Computed values

compound & symmetry & functional & result \\
\hline
cubic Tl$_{2}$MnCl$_{6}$ & Fm$\bar{3}$m & GGA-PBE & max. atomic moment 2.72 μB; magnetization 0.00 T; min(E$_{non}$-FM) − E$_{FM}$ -5 meV per magnetic atom \\
RbMnBi & P4/nmm & r2SCAN+rVV10 & density 5.88 g/cm3; decomposition energy ΔE$_{d}$ (compound minus competing phases) -56 meV per atom; cohesive energy 2.66 eV per atom \\
Fe3(PO4)2 & P21/c & HSE & calculated energy band gap 3.73 eV \\
monoclinic BaSb & C2/m & r²SCAN & V/N 40.3 Å³ per atom \\
Rb2FeO3 & C2/c & r2SCANh & E$_{g}$ (r2SCANh) 1.87 eV; E$_{g}$,dir − E$_{g}$ (r2SCANh) 0.02 eV \\
triclinic NaLuAu$_{2}$Cl$_{6}$ & P$\bar{1}$ & HSE & calculated E$_{g}$ (direct) 3.59 eV \\
trigonal TlAs$_{2}$O$_{6}$ & P$\bar{3}$1m & r²SCAN & V/N 12.7 Å³ per atom \\
Cr7Se9Cl3 & P1 & r²SCAN & calculated energy band gap 0.56 eV \\